Computed values

[r2SCAN-D4//ωB97X-D3(BJ)] the gas-phase dissociative electron attachment e⁻ + Ni(OMe) → Ni⁻ + OCH3 (remark: not checked against measurements): thermochemical threshold energy at 0 K = 1.79 eV
[B2GP-PLYP-D3(BJ)//ωB97X-D3(BJ)] dissociative attachment of a free electron to MoO(NH2) (gas phase, products Mo(NH2)⁻ and O) (remark: not checked against measurements): thermochemical threshold energy at 0 K = 6.24 eV